First-principles data

When As7BiS12 in Pm, monoclinic (cell parameters taken from BiAs7Se12) is calculated with r2SCAN+D3(BJ), the mean nearest-neighbour (NN) spacing is 2.318 angstrom and the mean radius of the first coordination shell around the sulfur site is 2.499 angstrom.